Calculated properties

According to GGA-PBEsol, SnB2CGe [Ima2] (at 9 GPa) has an electronic density of states near the Fermi level (within about 0.2 eV) of 0.169 states/eV per atom.
At the GGA-PBE level, calcite-type zinc carbonate shows a mass density of 4.245 g cm⁻³, an average distance from each atom to its closest neighbor of 1.468 Å, a lattice constant a of 4.720 Å, a c-axis lattice parameter of 15.26 Å and a mean Zn-site bond distance (CN = 6) of 2.145 Å. In the lab, ZnCO3 (R-3c) shows a density of 4.4 g/cm³ (hexagonal, 293 K) and a = 4.653, c = 15.026 Å (smithsonite).